Relaxed structures from a DFT study of these cases:
- W on Zn's site with added H near the interface of amorphous HfO2 on amorphous InGaZn4O7
- W on Zn's site near the interface of amorphous HfO2 on amorphous InGaZn4O7

They can include metastable forms and reference structures, such as a clean host or a free molecule. Learned potentials proposed many of the starting structures, and made any amorphous part.

A periodic cell (Ga11HHf40In11O157WZn43, charge +3), relaxed in r2SCAN:
264
Lattice="11 0 0 0 11 0 0 0 26.5684" pbc="T T T"
O 4.4 8.507 0.17
O 10.968 7.05 0.522
O 2.985 6.38 0.629
O 9.733 9.435 0.825
In 1.438 2.462 0.865
O 6.745 8.915 0.987
Zn 7.347 7.067 1.119
Zn 0.167 10.727 1.059
O 6.18 5.514 1.293
O 1.885 9.9 1.405
Zn 5.888 1.751 1.494
O 1.296 4.429 1.491
Zn 2.868 8.288 1.463
In 8.006 10.444 1.592
O 5.156 10.935 1.55
O 10.838 1.51 2.014
Zn 4.434 5.958 1.998
Zn 3.3 -0.001 2.189
O 7.803 1.4 2.236
Zn 10.18 7.866 2.171
O 2.596 1.801 2.49
O 5.361 3.235 2.574
Zn 5.533 9.086 2.6
O 8.879 4.093 2.676
Zn 6.907 4.34 2.7
Ga 9.281 2.329 2.759
O 8.429 7.231 2.774
O 4.213 7.753 2.893
Zn 1.449 5.154 3.233
O 3.432 5.387 3.624
O 0.101 6.502 3.644
O 7.035 9.952 3.606
Zn 0.957 1.809 3.741
In 3.697 3.186 3.739
O 10.242 9.161 3.895
O 3.963 10.545 4.046
In 9.027 5.689 4.121
Zn 5.758 0.222 4.409
O 1.685 3.502 4.438
O 9.931 1.862 4.5
Zn 8.209 8.681 4.46
O 7.065 4.881 4.617
Ga 3.579 7.012 4.633
O 2.167 8.344 4.594
Zn 10.122 10.925 4.702
Ga 0.38 7.948 4.775
O 4.998 2.05 5.033
O 1.227 0.277 5.141
Ga 2.704 10.016 5.215
Zn 6.327 3.367 5.46
O 8.261 7.19 5.671
O 5.024 7.387 5.717
Zn 1.037 4.667 5.913
O 10.037 4.96 5.87
Zn 9.536 3.063 6.089
Zn 6.503 6.15 6.086
O 8.871 10.397 6.09
O 2.36 6.088 6.257
O 5.974 10.857 6.418
O 0.07 7.948 6.592
Ga 1.121 1.321 6.701
O 7.734 2.431 6.715
Zn 5.353 8.99 6.724
Zn 4.606 1.315 6.766
Ga 7.675 0.518 6.92
O 0.419 2.982 6.928
O 5.325 4.521 6.877
O 3.242 9.474 6.942
In 9.446 6.563 7.321
O 2.802 1.117 7.436
Zn 10.145 9.571 7.353
Zn 3.675 5.298 7.488
Zn 1.967 7.696 7.545
O 0.068 0.265 7.805
O 7.609 5.544 7.985
O 6.33 8.358 8.348
In 6.559 3.654 8.383
O 5.154 2.049 8.5
Ga 2.622 10.47 8.526
O 7.748 0.296 8.736
Zn 0.61 3.923 8.694
O 10.641 5.612 8.789
O 3.449 6.931 8.833
O 9.361 8.414 8.768
O 2.566 4.187 8.908
O 1.453 9.071 8.942
Zn 3.267 2.391 9.236
Zn 4.6 8.386 9.377
Zn 5.758 0.557 9.509
Ga 0.209 0.914 9.537
In 6.707 6.449 9.619
O 4.186 10.277 9.643
O 10.672 2.619 9.785
In 7.664 9.368 9.791
O 2.025 0.798 9.883
O 5.256 4.981 10.088
O 7.238 3.156 10.347
In 10.855 8.921 10.29
Zn 8.233 1.409 10.442
In 3.236 5.597 10.452
Ga 10.172 5.93 10.506
O 10.119 10.897 10.601
O 6.007 8.026 10.833
O 6.858 0.034 11.023
O 8.331 6.067 10.983
O 3.982 2.191 11.12
O 0.441 7.133 11.203
Zn 5.513 3.429 11.374
O 8.857 8.795 11.516
In 3.383 0.073 11.553
Zn 10.795 2.723 11.708
Zn 8.392 4.129 11.704
O 10.389 4.626 11.799
O 8.979 2.134 12.146
O 2.221 4.723 12.086
O 1.688 9.924 12.058
O 3.608 7.038 12.199
Zn 1.962 8.075 12.261
Zn 2.629 2.772 12.424
Zn 9.35 10.485 12.368
Ga 5.143 8.039 12.467
Zn 8.198 7.345 12.597
O 4.872 9.845 12.777
Zn 6.339 0.158 12.853
Zn 0.599 5.661 12.922
O 0.923 1.891 12.996
O 4.994 4.16 13.18
O 3.582 0.966 13.528
O 6.396 7.11 13.498
O 6.374 1.97 13.631
Zn 3.385 5.204 13.636
O 8.169 0.185 13.735
O 8.084 4.214 13.7
Zn 1.085 10.815 13.727
Ga 8.249 2.221 13.868
O 9.628 6.546 13.945
O 1.226 7.369 13.941
Zn 6.4 5.128 13.991
O 10.327 9.79 14.005
O 2.787 3.268 14.435
Hf 4.674 2.39 14.624
Zn 4.024 10.376 14.666
W 10.412 7.987 14.809
O 8.282 8.395 14.82
Hf 0.85 2.635 14.944
O 0.281 4.757 14.852
O 4.52 8.375 15.003
O 9.718 2.732 15.13
O 2.129 9.755 15.132
H 0.901 5.316 15.349
Hf 9.143 4.879 15.441
O 3.038 5.798 15.475
Hf 8.571 10.268 15.47
O 0.735 0.798 15.577
Hf 2.618 7.784 15.562
Hf 6.372 7.775 15.584
O 7.244 5.908 15.722
O 4.845 0.784 15.965
O 5.005 3.856 16.058
O 0.665 7.446 16.239
O 7.696 0.951 16.26
O 10.185 9.387 16.403
O 6.796 9.571 16.449
O 7.896 3.704 16.504
O 1.641 3.273 16.771
Hf 1.193 10.375 16.993
Hf 3.269 4.484 17.06
O 5.362 6.842 17.183
O 9.675 5.717 17.352
O 2.696 8.72 17.402
Hf 6.014 0.205 17.487
Hf 8.742 2.116 17.55
Hf 6.495 4.858 17.492
Hf 10.268 7.619 17.734
O 2.156 0.71 17.992
O 10.393 0.78 17.966
O 2.874 6.082 18.242
O 10.209 3.315 18.396
Hf 0.983 2.234 18.486
O 4.834 4.268 18.49
Hf 4.122 7.746 18.518
O 4.956 9.806 18.586
O 8.694 8.598 18.664
O 0.245 9.409 18.696
O 7.767 0.577 18.755
O 7.581 3.26 18.828
O 7.511 5.941 18.882
O 5.23 1.478 19.072
O 2.362 3.702 19.146
O 0.501 6.968 19.34
Hf 9.119 4.774 19.428
Hf 9.516 10.503 19.527
O 5.636 7.495 19.872
Hf 4.243 3.152 20.083
Hf 1.831 5.527 20.094
Hf 7.689 7.704 20.229
Hf 4.459 10.861 20.29
O 2.962 7.499 20.407
Hf 1.157 8.708 20.387
O 2.516 10.213 20.378
O 0.879 1.867 20.463
Hf 7.304 1.956 20.575
O 10.96 4.62 20.639
O 9.214 1.209 20.692
O 9.027 6.395 20.884
O 8.637 9.408 21.048
O 3.514 1.494 21.126
O 5.899 3.395 21.123
O 8.622 3.682 21.056
O 0.021 10.32 21.06
O 6.281 0.28 21.201
O 3.556 4.87 21.151
Hf 10.373 2.692 21.567
Hf 4.785 7.397 21.722
Hf 1.758 0.55 21.849
O 4.642 9.464 21.835
O 0.028 7.944 22.046
O 1.434 5.905 22.24
O 6.771 8.107 22.155
Hf 10.189 5.859 22.51
O 5.872 5.886 22.562
O 7.479 2.195 22.735
Hf 9.882 9.753 22.786
O 10.969 1.129 22.874
O 1.763 3.188 22.888
O 1.831 9.63 22.944
Hf 6.357 10.1 22.861
Hf 6.606 4.026 23.009
Hf 2.98 4.631 23.124
O 10.379 3.897 23.217
O 3.574 7.164 23.316
O 8.311 5.418 23.474
Hf 1.555 7.637 23.494
O 8.236 10.727 23.473
O 4.658 3.479 23.658
O 8.932 8.118 23.694
O 2.418 0.937 23.796
Hf 7.148 7.059 24.059
O 5.675 0.488 24.219
Hf 0.61 2.385 24.489
O 10.971 6.62 24.46
O 5.941 8.774 24.526
O 10.868 9.559 24.631
Hf 7.783 1.395 24.665
O 2.45 5.627 24.827
Hf 4.087 1.87 24.901
Zn 9.211 4.035 24.932
O 9.598 1.958 24.987
O 7.286 3.494 24.983
Hf 1.909 10.365 25.025
O 5.641 6.004 25.178
O 2.212 8.345 25.279
Hf 3.962 7.074 25.467
O 2.435 2.866 25.606
Hf 9.886 8.048 25.637
O 0.02 3.984 25.774
O 3.684 10.997 25.811
O 8.171 7.059 25.892
O 0.844 0.812 26.027
Hf 5.535 10.088 26.166
O 7.311 0.22 26.263
Zn 5.984 4.346 26.27
O 5.221 2.526 26.367
Hf 1.124 5.569 26.418

A periodic cell (Ga11HHf40In11O157WZn43, charge +4, net moment 1 μB), relaxed in r2SCAN:
264
Lattice="11 0 0 0 11 0 0 0 26.5684" pbc="T T T"
O 4.383 8.55 0.124
O 2.967 6.397 0.59
O 10.942 7.111 0.55
In 1.418 2.539 0.867
O 9.698 9.49 0.866
O 6.711 8.976 1.002
Zn 7.324 7.137 1.123
Zn 0.109 10.801 1.082
O 1.873 9.974 1.24
O 6.162 5.58 1.29
Zn 2.842 8.342 1.397
Zn 5.869 1.805 1.484
O 1.23 4.498 1.464
O 5.134 10.991 1.55
In 7.968 10.503 1.615
O 10.815 1.569 2.03
Zn 4.408 6.012 1.974
Zn 3.269 0.051 2.137
Zn 10.151 7.918 2.192
O 7.765 1.449 2.288
O 2.579 1.85 2.471
O 5.353 3.295 2.565
Zn 5.492 9.147 2.611
O 8.87 4.141 2.674
Zn 6.9 4.397 2.684
Ga 9.256 2.376 2.776
O 8.4 7.281 2.791
O 4.154 7.815 2.849
Zn 1.428 5.213 3.2
O 3.408 5.443 3.601
O 7.003 9.989 3.624
Zn 0.941 1.858 3.735
In 3.683 3.24 3.713
O 0.081 6.547 3.66
O 10.227 9.204 3.903
O 3.943 10.597 4.005
In 9.019 5.729 4.118
Zn 5.737 0.292 4.388
O 1.672 3.553 4.406
O 9.915 1.901 4.514
Zn 8.188 8.72 4.47
O 7.059 4.93 4.6
Ga 3.555 7.074 4.593
O 2.139 8.396 4.589
Zn 10.113 10.967 4.708
Ga 0.358 7.994 4.788
O 4.983 2.116 5.022
O 1.223 0.323 5.127
Ga 2.701 10.064 5.191
Zn 6.327 3.419 5.451
O 8.246 7.227 5.696
O 5.013 7.451 5.659
Zn 1.032 4.712 5.873
O 10.033 5.002 5.872
Zn 6.485 6.216 6.031
Zn 9.537 3.106 6.09
O 8.872 10.42 6.098
O 2.35 6.126 6.245
O 5.974 10.927 6.41
O 0.044 7.989 6.608
Ga 1.124 1.367 6.682
Zn 4.599 1.379 6.749
O 7.731 2.481 6.71
Zn 5.367 9.048 6.672
Ga 7.685 0.568 6.898
O 0.429 3.032 6.906
O 5.381 4.608 6.88
O 3.27 9.521 6.904
In 9.461 6.582 7.319
O 2.803 1.157 7.427
Zn 3.694 5.331 7.433
Zn 10.13 9.611 7.387
Zn 1.948 7.707 7.539
O 0.068 0.319 7.796
O 7.699 5.534 8.052
O 6.366 8.383 8.28
In 6.593 3.687 8.385
O 5.155 2.112 8.49
Ga 2.657 10.499 8.485
Zn 0.651 4.029 8.632
O 7.788 0.351 8.716
O 10.723 5.732 8.801
O 3.446 6.926 8.802
O 2.616 4.174 8.87
O 9.401 8.512 8.89
O 1.488 9.115 8.903
Zn 3.278 2.376 9.256
Zn 4.624 8.369 9.278
Zn 5.782 0.588 9.417
Ga 0.264 0.999 9.498
In 6.756 6.457 9.626
O 4.238 10.273 9.571
O 10.766 2.711 9.74
In 7.642 9.413 9.755
O 2.067 0.793 9.892
O 5.307 4.964 10.09
In 10.967 9.086 10.33
O 7.282 3.188 10.372
In 3.281 5.552 10.395
Zn 8.22 1.423 10.475
Ga 10.227 6.097 10.511
O 10.204 0.002 10.646
O 5.999 8.033 10.753
O 6.819 0.07 10.958
O 8.381 6.178 11.01
O 4.035 2.098 11.174
O 0.393 7.324 11.257
Zn 5.545 3.399 11.372
In 3.55 10.963 11.516
Zn 10.901 2.955 11.618
O 8.706 8.874 11.639
Zn 8.425 4.223 11.692
O 10.405 4.773 11.777
O 2.227 4.621 12.02
O 9.076 2.224 12.128
O 3.693 6.91 12.135
O 1.848 9.817 12.064
Zn 2.051 7.936 12.245
H 8.637 9.646 12.228
Zn 2.598 2.679 12.349
Ga 5.22 7.94 12.418
Zn 10.183 0.479 12.542
Zn 8.276 7.302 12.726
Zn 6.541 0.024 12.843
O 5.045 9.748 12.772
O 0.778 1.778 12.907
Zn 0.626 5.366 13.138
O 5.041 4.03 13.205
O 8.41 0.124 13.433
Zn 3.464 5.178 13.501
O 6.429 7.028 13.476
O 3.509 0.654 13.61
O 6.416 1.805 13.747
O 8.148 4.216 13.694
O 10.449 9.709 13.775
Zn 1.678 10.78 13.807
Ga 8.255 2.271 13.861
O 1.344 7.044 13.877
Zn 6.416 5.06 14.018
O 9.582 6.877 14.198
O 2.741 3.035 14.299
Hf 4.661 2.259 14.657
O 10.874 4.335 14.669
W 10.995 8.199 14.652
Zn 4.321 10.175 14.679
Hf 0.857 2.571 14.959
O 4.325 8.245 14.958
O 7.674 8.992 15.038
O 9.544 1.817 15.225
O 1.73 9.221 15.152
O 3.158 5.591 15.344
Hf 8.86 10.497 15.273
Hf 9.184 5.152 15.444
O 0.998 0.642 15.472
Hf 6.214 7.756 15.609
O 7.205 5.944 15.708
Hf 2.63 7.437 15.922
O 4.809 0.637 15.996
O 5.006 3.649 16.075
O 8.033 3.715 16.326
O 0.618 7.216 16.278
O 10.282 9.28 16.286
O 7.556 0.533 16.373
O 1.671 3.248 16.698
Hf 3.303 4.483 17.069
O 5.255 6.614 17.124
O 5.898 9.093 17.104
Hf 1.266 10.375 17.06
O 9.623 5.893 17.331
Hf 8.711 2.038 17.353
O 2.772 8.893 17.442
Hf 6.524 4.811 17.461
Hf 5.908 0.084 17.628
Hf 10.354 7.699 17.839
O 10.352 0.76 17.884
O 2.803 6.283 17.897
O 2.108 0.81 18.03
O 10.147 3.307 18.141
Hf 4.406 7.994 18.397
Hf 0.945 2.343 18.497
O 4.838 4.329 18.489
O 7.553 3.248 18.666
O 8.741 8.632 18.677
O 0.282 9.484 18.719
O 7.716 0.578 18.818
O 7.506 5.918 18.852
O 4.758 9.969 18.946
O 2.393 3.81 19.046
O 5.212 1.541 19.172
Hf 9.141 4.754 19.317
O 0.511 7.069 19.376
Hf 9.499 10.598 19.555
O 5.711 7.551 19.861
Hf 4.25 3.225 20.085
Hf 1.802 5.593 20.06
Hf 7.74 7.727 20.241
O 0.051 4.522 20.326
O 0.837 1.905 20.444
O 2.998 7.568 20.358
Hf 1.221 8.814 20.426
Hf 4.43 0.033 20.542
Hf 7.309 2.021 20.523
O 2.491 10.354 20.538
O 9.218 1.274 20.697
O 8.641 3.698 20.91
O 9.084 6.403 20.854
O 5.913 3.482 21.106
O 8.637 9.453 21.066
O 0.011 10.392 21.083
O 3.446 1.687 21.243
O 3.479 4.899 21.158
O 6.307 0.391 21.316
Hf 10.374 2.824 21.57
Hf 4.756 7.461 21.686
Hf 1.681 0.688 21.919
O 4.646 9.516 21.937
O 0.062 8.04 22.063
O 1.353 5.939 22.188
O 6.779 8.137 22.163
O 5.807 5.941 22.541
O 7.504 2.32 22.735
Hf 10.025 6.122 22.675
O 1.577 3.156 22.807
Hf 9.915 9.823 22.791
O 10.862 1.183 22.896
Hf 6.396 10.12 22.887
Hf 6.486 4.072 23.036
O 1.773 9.707 23.044
O 10.284 4.111 23.143
Hf 2.816 4.601 23.08
O 3.577 7.281 23.315
O 8.191 5.453 23.502
Hf 1.579 7.685 23.498
O 8.253 10.739 23.532
O 4.542 3.51 23.627
O 9.007 8 23.601
O 2.325 1.004 23.88
Hf 7.083 7.107 24.063
O 5.675 0.548 24.233
Hf 0.536 2.397 24.531
O 10.996 6.697 24.533
O 5.985 8.84 24.556
Hf 7.741 1.452 24.653
O 10.779 9.648 24.694
O 2.41 5.686 24.756
Hf 4.037 1.917 24.915
Zn 9.149 4.08 24.888
O 9.551 2.044 25.012
O 7.208 3.522 25.006
Hf 1.867 10.393 25.119
O 5.616 6.03 25.162
O 2.152 8.36 25.317
Hf 3.94 7.1 25.446
O 2.382 2.965 25.579
O 10.974 4.065 25.724
Hf 9.872 8.109 25.677
O 3.67 0.049 25.814
O 8.136 7.164 25.884
O 0.794 0.895 26.065
Hf 5.526 10.151 26.168
O 7.283 0.312 26.294
Zn 5.947 4.386 26.297
O 5.129 2.594 26.393
Hf 1.087 5.636 26.375

A periodic cell (Ga11HHf40In11O157WZn43, charge +3, net moment 2 μB), relaxed in r2SCAN:
264
Lattice="11 0 0 0 11 0 0 0 26.5684" pbc="T T T"
O 4.381 8.549 0.104
O 10.939 7.11 0.546
O 2.968 6.387 0.581
In 1.416 2.543 0.871
O 9.696 9.489 0.86
O 6.704 8.975 1.002
Zn 7.324 7.138 1.128
Zn 0.101 10.805 1.088
O 1.88 9.98 1.174
O 6.16 5.582 1.281
Zn 2.85 8.345 1.397
Zn 5.864 1.806 1.489
O 1.22 4.503 1.458
O 5.133 10.991 1.538
In 7.965 10.497 1.625
O 10.81 1.571 2.023
Zn 4.408 6.003 1.977
Zn 3.268 0.051 2.127
Zn 10.146 7.913 2.198
O 7.761 1.452 2.274
O 2.576 1.845 2.466
O 5.334 3.307 2.54
Zn 5.49 9.142 2.627
O 8.862 4.144 2.664
Zn 6.891 4.396 2.685
Ga 9.249 2.379 2.776
O 8.393 7.283 2.786
O 4.147 7.811 2.836
Zn 1.419 5.213 3.199
O 3.402 5.438 3.59
O 0.074 6.552 3.646
O 7.001 9.992 3.621
Zn 0.934 1.859 3.737
In 3.68 3.24 3.719
O 10.228 9.208 3.891
O 3.942 10.588 3.986
In 9.01 5.734 4.119
Zn 5.732 0.295 4.39
O 1.663 3.557 4.394
O 9.912 1.902 4.507
Zn 8.189 8.741 4.501
O 7.049 4.933 4.591
Ga 3.54 7.06 4.603
O 2.136 8.399 4.56
Zn 10.119 10.968 4.71
Ga 0.357 7.995 4.781
O 4.984 2.118 5.014
O 1.222 0.323 5.118
Ga 2.701 10.061 5.182
Zn 6.332 3.42 5.461
O 5.02 7.458 5.63
O 8.246 7.226 5.692
Zn 1.035 4.715 5.871
O 10.036 5.005 5.865
Zn 6.482 6.218 6.037
Zn 9.54 3.108 6.093
O 8.865 10.399 6.082
O 2.365 6.132 6.217
O 5.969 10.925 6.401
O 0.052 7.989 6.601
Ga 1.126 1.366 6.678
O 7.735 2.473 6.698
Zn 5.359 9.041 6.672
Zn 4.604 1.387 6.75
Ga 7.684 0.56 6.886
O 0.433 3.034 6.9
O 5.382 4.609 6.879
O 3.263 9.51 6.893
In 9.463 6.581 7.322
O 2.804 1.147 7.417
Zn 3.69 5.323 7.435
Zn 10.134 9.609 7.383
Zn 1.951 7.71 7.535
O 0.053 0.327 7.785
O 7.707 5.525 8.046
O 6.361 8.373 8.271
In 6.605 3.679 8.383
O 5.154 2.112 8.493
Ga 2.662 10.496 8.481
Zn 0.649 4.025 8.631
O 7.787 0.345 8.704
O 10.735 5.735 8.806
O 3.436 6.925 8.792
O 2.615 4.169 8.864
O 9.403 8.508 8.882
O 1.484 9.121 8.9
Zn 3.28 2.375 9.261
Zn 4.623 8.362 9.273
Zn 5.787 0.578 9.406
Ga 0.262 0.997 9.492
In 6.755 6.449 9.622
O 4.24 10.27 9.568
O 10.754 2.708 9.738
In 7.639 9.406 9.746
O 2.066 0.796 9.886
O 5.301 4.965 10.104
In 10.959 9.081 10.323
O 7.284 3.185 10.381
In 3.273 5.552 10.392
Zn 8.229 1.425 10.462
Ga 10.232 6.094 10.515
O 10.201 0.004 10.644
O 5.998 8.036 10.751
O 6.829 0.073 10.954
O 8.383 6.177 11.016
O 4.031 2.098 11.189
O 0.39 7.326 11.273
Zn 5.54 3.4 11.369
In 3.557 10.964 11.516
Zn 10.903 2.953 11.614
O 8.71 8.872 11.641
Zn 8.425 4.221 11.69
O 10.404 4.771 11.788
O 2.223 4.626 12.036
O 9.081 2.224 12.139
O 1.857 9.822 12.081
O 3.7 6.907 12.16
Zn 2.056 7.936 12.239
H 8.636 9.646 12.225
Zn 2.592 2.689 12.351
Ga 5.226 7.944 12.414
Zn 10.183 0.477 12.536
Zn 8.283 7.298 12.72
Zn 6.547 0.035 12.835
O 5.057 9.75 12.787
O 0.776 1.777 12.919
Zn 0.633 5.367 13.14
O 5.042 4.025 13.224
O 8.414 0.123 13.442
Zn 3.477 5.198 13.497
O 6.434 7.036 13.487
O 3.518 0.658 13.629
O 8.155 4.222 13.707
O 6.423 1.805 13.764
O 10.45 9.708 13.786
Zn 1.683 10.789 13.811
Ga 8.259 2.273 13.864
O 1.348 7.049 13.89
Zn 6.422 5.069 14.006
O 9.58 6.878 14.212
O 2.74 3.033 14.311
Hf 4.661 2.261 14.657
O 10.877 4.339 14.684
W 10.998 8.201 14.659
Zn 4.33 10.178 14.68
Hf 0.857 2.571 14.958
O 4.322 8.25 14.979
O 7.677 8.992 15.062
O 9.54 1.821 15.24
O 1.731 9.224 15.164
Hf 8.863 10.498 15.277
Hf 9.183 5.154 15.443
O 3.153 5.588 15.354
O 0.992 0.643 15.482
Hf 6.214 7.755 15.614
O 7.2 5.946 15.72
Hf 2.63 7.435 15.926
O 4.815 0.638 16.011
O 5.004 3.642 16.093
O 8.032 3.72 16.337
O 0.618 7.217 16.29
O 10.284 9.283 16.297
O 7.558 0.529 16.384
O 1.668 3.244 16.707
Hf 3.302 4.473 17.072
O 5.238 6.614 17.126
O 5.902 9.088 17.12
Hf 1.262 10.371 17.062
O 9.623 5.894 17.34
Hf 8.71 2.039 17.353
Hf 6.52 4.81 17.462
O 2.763 8.881 17.456
Hf 5.91 0.082 17.631
Hf 10.353 7.701 17.843
O 10.352 0.759 17.891
O 2.788 6.261 17.925
O 2.108 0.803 18.035
O 10.146 3.303 18.143
Hf 4.405 7.998 18.402
Hf 0.945 2.336 18.499
O 4.838 4.333 18.5
O 7.552 3.248 18.672
O 8.739 8.636 18.682
O 0.279 9.486 18.727
O 7.718 0.581 18.827
O 7.503 5.918 18.856
O 4.75 9.973 18.95
O 2.399 3.794 19.05
O 5.21 1.541 19.176
Hf 9.144 4.755 19.312
O 0.51 7.074 19.381
Hf 9.499 10.601 19.561
O 5.713 7.556 19.863
Hf 1.814 5.595 20.037
Hf 4.252 3.222 20.086
Hf 7.741 7.727 20.242
O 0.061 4.521 20.313
O 0.842 1.899 20.446
O 3.002 7.572 20.361
Hf 1.222 8.814 20.43
Hf 4.433 0.034 20.548
Hf 7.314 2.026 20.527
O 2.494 10.353 20.546
O 9.223 1.276 20.704
O 9.089 6.405 20.849
O 8.65 3.7 20.909
O 5.915 3.485 21.108
O 8.636 9.457 21.072
O 0.014 10.393 21.088
O 3.477 4.899 21.154
O 6.312 0.393 21.315
O 3.45 1.686 21.255
Hf 10.384 2.829 21.568
Hf 4.757 7.465 21.687
Hf 1.683 0.684 21.929
O 4.653 9.519 21.941
O 0.062 8.043 22.064
O 1.353 5.942 22.183
O 6.782 8.135 22.161
O 5.806 5.942 22.534
O 7.502 2.327 22.737
Hf 10.028 6.127 22.674
O 1.571 3.148 22.802
Hf 9.921 9.829 22.798
O 10.86 1.181 22.898
Hf 6.411 10.121 22.884
Hf 6.482 4.077 23.039
O 10.286 4.12 23.135
Hf 2.805 4.599 23.072
O 1.775 9.705 23.052
O 3.58 7.287 23.318
O 8.191 5.457 23.496
Hf 1.58 7.685 23.497
O 8.26 10.75 23.53
O 4.537 3.513 23.621
O 9.006 8.007 23.603
O 2.316 1 23.891
Hf 7.086 7.11 24.065
O 5.681 0.55 24.224
Hf 0.537 2.387 24.536
O 10.993 6.699 24.529
O 6.005 8.847 24.552
Hf 7.737 1.457 24.657
O 2.405 5.682 24.746
O 10.78 9.65 24.698
Hf 4.036 1.916 24.91
Zn 9.153 4.083 24.881
O 9.549 2.047 25.01
O 7.213 3.529 25.006
Hf 1.871 10.386 25.148
O 5.617 6.025 25.152
O 2.142 8.345 25.321
Hf 3.937 7.088 25.446
O 2.385 2.963 25.581
O 10.977 4.066 25.713
Hf 9.87 8.112 25.68
O 3.681 0.049 25.804
O 8.135 7.163 25.883
O 0.789 0.898 26.066
Hf 5.534 10.15 26.168
O 7.294 0.303 26.287
Zn 5.952 4.383 26.303
O 5.141 2.585 26.378
Hf 1.086 5.638 26.372
